{"formula": "Tb2LaK3S6", "sg": "No. 12", "xc": "DFT (PBEsol)", "average distance from Tb to its 6 nearest neighbors [angstrom]": 2.756, "average distance from La to its 6 nearest neighbors [angstrom]": 2.859}
{"formula": "TbLa2K3S6", "sg": "No. 12", "xc": "DFT (PBEsol)", "average distance from Tb to its 6 nearest neighbors [angstrom]": 2.765, "average distance from La to its 6 nearest neighbors [angstrom]": 2.871}